Simulation summary

With harmonic transition-state theory on RPBE//rev-vdW-DF2, we obtain for *MoCl$_4$ + *Al → *MoCl$_3$ + *AlCl on Mo(111) (remark: only an estimate, as no saddle converged) a log10 of the site-normalized forward rate constant in s⁻¹ at unit coverages, 200 °C of 7.0, a log10 of the site-normalized forward rate constant in s⁻¹ at unit coverages, 300 °C of 8.2, a log10 of the site-normalized forward rate constant in s⁻¹ at unit coverages, 400 °C of 9.0 and a log10 of the site-normalized backward rate constant in s⁻¹ at unit coverages, 300 °C of -9.9.

Calculations on anatase TiO2 with 1 Nd for Ti and 1 interstitial H in 8 formula units (lowest arrangement found, stress-free, space group P1, the ideal anatase cell's axes a ≤ b) with GGA-PBEsol (remark: not checked against measurements) yield a lattice parameter a of 3.750 Å, a b lattice parameter of 3.755 Å, a lattice parameter c of 10.362 Å, a formula-unit volume of 36.46 Å3 and a maximum deviation of the cell angles from 90° of 1.7 deg.

Calculations on an S atom (in C2H5S; bonded to C, and to Si of the surface) of the adsorbed product of the step OH* + EtSH → SEt* + H2O on amorphous SiO2 with 4.1 OH per nm² (coverage 0.69 per nm²) with PBEsol ΔSCF on r2SCAN+rVV10 geometries (remark: its lab check passed, but had no case like this; one small patch, and a learned potential made the glass; the surface is metastable, as it has a lower form; the product may have lower forms) yield a S 2p3/2 core-electron binding energy (CEBE) from the adsorbate-free substrate's vacuum level on a scale anchored to one measured line of 168.39 eV.

Calculations on a C atom (in C9H24HfN3; bonded to 2 H, N and C; one of 3 alike) of the adsorbed product of the step O-H* + Hf(NEtMe)4 → O-Hf(NEtMe)3* + HNEtMe on hydroxyl-covered monoclinic HfO$_2$(001) with a bridging OH density of 7.6 × 10¹⁴ cm⁻² (coverage 0.95 per nm²) with PBEsol ΔSCF on r2SCAN+rVV10 geometries (remark: not checked against measurements; the product may have lower forms) yield a shift in C 1s core binding energy relative to carbon attached to 2 H, N and another C in Hf(NMeEt)4 gas of -0.48 eV.

With RPBE ΔSCF on r2SCAN+rVV10 geometries, we obtain for a surface Co atom (bonded to 9 Co, and to B of the adsorbate; level with the adsorbate-free surface's top heavy atom; one of 3 alike) beside reacted BCl3 (split into BCl (on Co) and 2 × Cl (on Co)) on clean Co(0001) surface (coverage 1.19 per nm²) (remark: its lab check passed, but had no case like this; other products may be lower; about the mean of a spin-split line) a Co 2p3/2 binding energy shift relative to the substrate peak of -0.10 eV.

With r2SCAN-D4//ωB97X-D3(BJ), we obtain for the gas-phase dissociative ionization e⁻ + SiH2(NMe3) → SiH2⁺ + NMe3 + 2 e⁻ (remark: not checked against measurements) a thermochemical threshold E$_{th}$(0 K) of 10.36 eV.

With ωB97X-D3(BJ), we obtain for the TS of WCl$_5$(g) + Si(OCH$_3$)(OSiH$_3$)$_3$(g) → W(OSi(OSiH$_3$)$_3$)Cl$_4$(g) + CH$_3$Cl(g) (doublet path, step 2 of 2; second reactant: a molecular model of a methoxy group; surface modeled: silica) an unsigned imaginary frequency ν$_i$ of 496 cm-1, a length of the additional W-C bond between the two reactants of 3.95 Å, a Mayer bond order of the extra tungsten–carbon bond connecting the two reactant fragments of 0.14, a Hirshfeld charge of the first reactant fragment of 0.09 e and a net spin population on the first reactant fragment of 0.24.

Calculations on gaseous Al(nBu) (name: butylaluminium) with ωB97M-V//ωB97X-D3(BJ) (remark: not checked against measurements) yield an adiabatic IP of 7.16 eV.

With rev-vdW-DF2, we obtain for adsorbed NO on the Co/Si-terminated (110) surface of CoSi$_2$ (1.21 nm² cell) (remark: not checked against measurements; the surface itself rearranges; at best metastable in rev-vdW-DF2; a forced packing, past saturation) an average adsorption energy per adsorbate at a coverage of 13.2 nm⁻² (negative if bound) of -1.39 eV.

Calculations on wurtzite AlN co-doped with Zn (8.33% of cation sites) and Ti (8.33% of cation sites) ((0001) film at 0% biaxial strain, one quasi-random Al40Zn4Ti4N48 cell) with LDA (remark: not checked against measurements) yield a basal-plane static dielectric constant at fixed strain of 9.12 and a static relative permittivity ε$_r$ along c at constant strain of 12.01.

With LAK ΔSCF on r2SCAN geometries, we obtain for a Zn atom (neighbours O at 1.93, 2.00 and 2.04 Å; H at 1.69 Å; nearest metal Zn at 2.83 Å; 1.64 Å from the defect) at an O vacancy holding one H (charge +1; as H on metal; the missing O was bonded to 1 In, 1 Ga and 2 Zn; nearest metals Zn at 1.6 Å, In at 2.2 Å, Zn at 2.6 Å, Ga at 3.1 Å and In at 3.4 Å) in amorphous InGaZnO4 (cooled at 270 K/ps) (remark: not checked against measurements; a learned potential made the glass; includes a lasting rearrangement of the glass; without the cell's charged background, about 0.2 eV higher per unit of positive charge) a ΔBE(Zn 2p) relative to the Zn mean in the defect-free film of 0.07 eV.

With r²SCAN, we obtain for a near-interface H_i at the GaN(1-100)/SiO$_2$ interface (5.7 Å into the GaN from interface 1, bonded to 1 Ga + 1 N at charge +1, bonded to 3 Ga at charge -1) (remark: one site in one model; one charge is only metastable; the H stays a proton, with its electrons on the stack's own atoms; the same calculation in HSE06 missed its lab check) an E$_t$ − E$_v$ (+1/0), GaN of 2.69 eV.

With HSE06, we obtain for a substitutional Cu impurity at the Ga site (CuGa) in wurtzite GaN (charge +1, spin 3/2, about C3v symmetry, nucleus: Ga with 4 N at 1.94 to 1.96 Å, 5.2 Å from the atom with the most spin) a C$_Q$(⁶⁹Ga) of 6.01 MHz, an EFG asymmetry parameter η of 0.00, a net spin within the atom's Voronoi cell of -0.001 electrons and a net p-electron spin within the atom's projector augmented-wave sphere of -0.001 electrons.

With rev-vdW-DF2//r2SCAN+rVV10, we obtain for the etch step *WI + *I → WI2(g) (the W is an adatom, and takes I from the terrace) on W(110) with 3.5 I per nm² on its terrace (1.13 nm² cell) (remark: not checked against measurements; another form of the site takes a further ligand with no barrier; the open-shell product is less sure) an effective barrier including desorption, defined as the largest rise from any state to a later state of 7.40 eV.

With PBEsol on r2SCAN geometries, we obtain for vacancy-assisted Na migration in cubic Ta in Im-3m (on Ta's site, paired with a vacancy of Ta) (remark: the same calculation in r2SCAN missed its lab check on differences between solutes) an intrinsic diffusion activation energy (equilibrium vacancies) of 3.54 eV and an activation energy of diffusion at a fixed vacancy concentration of 0.26 eV.

Calculations on orthorhombic Pca21 ZrO$_2$ in which Ce occupies 12.5% of the cation sites as a cluster of neighbouring dopants (stress-free, Zr28Ce4O64 cell, single domain, axis 1 the long one and 3 along the polarization as counted from fluorite) with GGA-PBEsol (remark: not checked against measurements) yield an e33 of -1.66 C/m², an e31 of -1.24 C/m², an e32 of -1.68 C/m², an e15 of -0.14 C/m² and an e24 of 0.77 C/m².